DFT results

crystal, space group, method, mean atomic volume [Å^3/atom]
orthorhombic Li₃CuS₂, Ibam, r²SCAN, 14.8